With BEEF-vdW, we obtain for the (001) surface of Au5Ag6Zn [Immm] (6.0 Å film) (remark: doubtful) a density of states within about 0.2 eV of the Fermi energy of 0.328 states/eV per atom.